We ran DFT-HSE06 on a pair made of lanthanum at the hafnium position and zirconium at the hafnium position in o-HfO₂ in #29 (charge 0, spin 1/2, about C1 symmetry, nucleus: Hf with 7 O at 2.02 to 2.25 Å, 2.1 Å from the atom with the most spin) (remark: a lower, rearranged state exists; the electron may be partly the host's own; the isotropic part lacks core polarization) and found that its principal component of A(¹⁷⁷Hf) with the smallest absolute value is -23.4 MHz, its ¹⁷⁷Hf HFC principal value A_ii (second largest in magnitude) is -25.1 MHz and its hafnium-177 hyperfine interaction tensor eigenvalue farthest from zero is -26.9 MHz.

We ran DFT-HSE06 on C on O's site next to N on O's site in HfZrO4 in Pc (polar orthorhombic phase, Hf and Zr in alternate (001) planes, charge 0, spin 1/2, on the O site with 2 Hf and 2 Zr at a mean 2.19 Å and the O site with 2 Hf and 2 Zr at a mean 2.19 Å, about C1 symmetry, nucleus: Hf with 6 O at 2.07 to 2.22 Å and 1 C at 2.38 Å, 2.38 Å from the atom with the most spin) (remark: the isotropic part lacks core polarization) and found that its principal component of A(¹⁷⁷Hf) with the smallest absolute value is 59.4 MHz, its ¹⁷⁷Hf HFC principal value A_ii (second largest in magnitude) is 61.3 MHz and its hafnium-177 hyperfine interaction tensor eigenvalue farthest from zero is 76.4 MHz.

We ran DFT-HSE06 on a pair made of hafnium at the silicon position and oxygen at the nitrogen position in β-Si₃N₄ in #176 (charge 0, spin 1/2, on the N site with 3 Si at a mean 1.73 Å, about Cs symmetry, nucleus: Hf with 4 N at 1.99 to 2.61 Å and 1 O at 2.08 Å, part of the defect and with the most spin) (remark: hardly checked against measurements for such a metal; this charge is never the stable one; the orbital term is left out, and may be large; the isotropic part lacks core polarization) and found that its principal component of A(¹⁷⁷Hf) with the smallest absolute value is -13.7 MHz, its ¹⁷⁷Hf HFC principal value A_ii (second largest in magnitude) is -18.5 MHz and its hafnium-177 hyperfine interaction tensor eigenvalue farthest from zero is 22.3 MHz.